Calculated properties

Calculations on amorphous TaC with one Ta atom replaced by Zn (mean value over the sites sampled) with RPBE on r2SCAN geometries (remark: not checked against measurements; a learned potential made the glass; only 1 site gave a value; sites were chosen for an easy hop of the host's atom) yield an E_m (hop into adjacent Ta vacancy) of 1.05 eV.
Calculations on amorphous Ta50N32O18 with one Ta atom replaced by Mo (mean value over the sites sampled) with r2SCAN meta-GGA (remark: not checked against measurements; a learned potential made the glass; the electronic state varies in some hops; sites were chosen for an easy hop of the host's atom) yield an E_m (hop into adjacent Ta vacancy) of 1.57 eV.
With r2SCAN meta-GGA, we obtain for amorphous Ta75Si25 with one Ta atom replaced by Sn (mean value over the sites sampled) (remark: not checked against measurements; a learned potential made the glass; some hops end in hardly any well; only 2 sites gave a value; sites were chosen for an easy hop of the host's atom) an E_m (hop into adjacent Ta vacancy) of 0.48 eV and a vacancy-mechanism activation energy referenced to Ta self-diffusion, ΔE_m − E_b with E_b positive for attraction of -0.26 eV.
With PBEsol on r2SCAN geometries, we obtain for La on Ta's site in amorphous Ta4N5 (mean over sites) (remark: not checked against measurements; a learned potential made the glass; sites were chosen for an easy hop of the host's atom) an E_m (hop into adjacent Ta vacancy) of 1.27 eV.
With PBEsol on r2SCAN geometries, we obtain for B on Ta's site in amorphous TaN (mean over sites) (remark: not checked against measurements; a learned potential made the glass; some hops don't start from their lowest state; sites were chosen for an easy hop of the host's atom) an E_m (hop into adjacent Ta vacancy) of 1.71 eV.
With RPBE on r2SCAN geometries, we obtain for amorphous Ta50Si20N30 with one Ta atom replaced by Pt (mean value over the sites sampled) (remark: not checked against measurements; a learned potential made the glass; sites were chosen for an easy hop of the host's atom) an E_m (hop into adjacent Ta vacancy) of 0.67 eV.
With r2SCAN meta-GGA, we obtain for amorphous Ta2N with one Ta atom replaced by Y (mean value over the sites sampled) (remark: not checked against measurements; a learned potential made the glass; some hops end in hardly any well; only 2 sites gave a value; sites were chosen for an easy hop of the host's atom) an E_m (hop into adjacent Ta vacancy) of 0.63 eV.
Calculations on substitutional vanadium on an tantalum site in a-Ru50Ta50 (mean value over the sites sampled) with PBEsol on r2SCAN geometries (remark: not checked against measurements; a learned potential made the glass; only 2 sites gave a value; sites were chosen for an easy hop of the host's atom) yield an E_m (hop into adjacent Ta vacancy) of 0.67 eV.
With r2SCAN meta-GGA, we obtain for amorphous TaN with one Ta atom replaced by Zn (mean value over the sites sampled) (remark: not checked against measurements; a learned potential made the glass; only 1 site gave a value; sites were chosen for an easy hop of the host's atom) an E_m (hop into adjacent Ta vacancy) of 0.12 eV.
With r2SCAN meta-GGA, we obtain for amorphous Ta50N32O18 with one Ta atom replaced by Mg (mean value over the sites sampled) (remark: not checked against measurements; a learned potential made the glass; other atoms move most in some hops; sites were chosen for an easy hop of the host's atom) an E_m (hop into adjacent Ta vacancy) of 0.41 eV and a vacancy-mechanism activation energy referenced to Ta self-diffusion, ΔE_m − E_b with E_b positive for attraction of -1.34 eV.
Calculations on amorphous Ta36Si14N50 with one Ta atom replaced by In (mean value over the sites sampled) with RPBE on r2SCAN geometries (remark: not checked against measurements; a learned potential made the glass; other atoms move most in some hops; only 1 site gave a value; sites were chosen for an easy hop of the host's atom) yield an E_m (hop into adjacent Ta vacancy) of 0.72 eV.
Calculations on amorphous Ta4N5 with one Ta atom replaced by Ir (mean value over the sites sampled) with r2SCAN meta-GGA (remark: not checked against measurements; a learned potential made the glass; sites were chosen for an easy hop of the host's atom) yield an E_m (hop into adjacent Ta vacancy) of 1.21 eV.
With r2SCAN meta-GGA, we obtain for amorphous Ta2N with one Ta atom replaced by Pt (mean value over the sites sampled) (remark: not checked against measurements; a learned potential made the glass; sites were chosen for an easy hop of the host's atom) an E_m (hop into adjacent Ta vacancy) of 0.55 eV.
Calculations on amorphous Ta4N with one Ta atom replaced by W (mean value over the sites sampled) with RPBE on r2SCAN geometries (remark: not checked against measurements; a learned potential made the glass; sites were chosen for an easy hop of the host's atom) yield an E_m (hop into adjacent Ta vacancy) of 1.21 eV.
Calculations on amorphous Ta50C25N25 with one Ta atom replaced by Ru (mean value over the sites sampled) with r2SCAN meta-GGA (remark: not checked against measurements; a learned potential made the glass; some hops end in hardly any well; sites were chosen for an easy hop of the host's atom) yield an E_m (hop into adjacent Ta vacancy) of 0.82 eV and a vacancy-mechanism activation energy referenced to Ta self-diffusion, ΔE_m − E_b with E_b positive for attraction of 0.12 eV.
With PBEsol on r2SCAN geometries, we obtain for amorphous Ta4N with one Ta atom replaced by Ag (mean value over the sites sampled) (remark: not checked against measurements; a learned potential made the glass; only 2 sites gave a value; sites were chosen for an easy hop of the host's atom) an E_m (hop into adjacent Ta vacancy) of 0.93 eV and a vacancy-mechanism activation energy referenced to Ta self-diffusion, ΔE_m − E_b with E_b positive for attraction of -0.13 eV.
Calculations on In on Ta's site in amorphous TaN (mean over sites) with PBEsol on r2SCAN geometries (remark: not checked against measurements; a learned potential made the glass; other atoms move most in some hops; only 1 site gave a value; sites were chosen for an easy hop of the host's atom) yield an E_m (hop into adjacent Ta vacancy) of 0.45 eV.
Calculations on amorphous Ta4N5 with one Ta atom replaced by Li (mean value over the sites sampled) with r2SCAN meta-GGA (remark: not checked against measurements; a learned potential made the glass; only 1 site gave a value; sites were chosen for an easy hop of the host's atom) yield an E_m (hop into adjacent Ta vacancy) of 0.35 eV and a vacancy-mechanism activation energy referenced to Ta self-diffusion, ΔE_m − E_b with E_b positive for attraction of -0.37 eV.
With PBEsol on r2SCAN geometries, we obtain for amorphous Ta4N with one Ta atom replaced by Al (mean value over the sites sampled) (remark: not checked against measurements; a learned potential made the glass; sites were chosen for an easy hop of the host's atom) an E_m (hop into adjacent Ta vacancy) of 0.38 eV.
With PBEsol on r2SCAN geometries, we obtain for Sn on Ta's site in amorphous Ta4N5 (mean over sites) (remark: not checked against measurements; a learned potential made the glass; sites were chosen for an easy hop of the host's atom) an E_m (hop into adjacent Ta vacancy) of 0.85 eV.
With RPBE on r2SCAN geometries, we obtain for amorphous Ru37Ta37N26 with one Ta atom replaced by Ir (mean value over the sites sampled) (remark: not checked against measurements; a learned potential made the glass; only 2 sites gave a value; sites were chosen for an easy hop of the host's atom) an E_m (hop into adjacent Ta vacancy) of 0.67 eV.
Calculations on amorphous Ta36Si14N50 with one Ta atom replaced by Pt (mean value over the sites sampled) with r2SCAN meta-GGA (remark: not checked against measurements; a learned potential made the glass; the glass settled further at some sites; only 1 site gave a value; sites were chosen for an easy hop of the host's atom) yield an E_m (hop into adjacent Ta vacancy) of 1.51 eV.
Calculations on amorphous TaC with one Ta atom replaced by Mg (mean value over the sites sampled) with r2SCAN meta-GGA (remark: not checked against measurements; a learned potential made the glass; other atoms move most in some hops; some hops don't start from their lowest state; only 2 sites gave a value; sites were chosen for an easy hop of the host's atom) yield an E_m (hop into adjacent Ta vacancy) of 0.82 eV and a vacancy-mechanism activation energy referenced to Ta self-diffusion, ΔE_m − E_b with E_b positive for attraction of -0.76 eV.
Calculations on amorphous Ta50N32O18 with one Ta atom replaced by Na (mean value over the sites sampled) with PBEsol on r2SCAN geometries (remark: not checked against measurements; a learned potential made the glass; other atoms move most in some hops; some hops don't start from their lowest state; sites were chosen for an easy hop of the host's atom) yield an E_m (hop into adjacent Ta vacancy) of 0.31 eV and a vacancy-mechanism activation energy referenced to Ta self-diffusion, ΔE_m − E_b with E_b positive for attraction of -1.60 eV.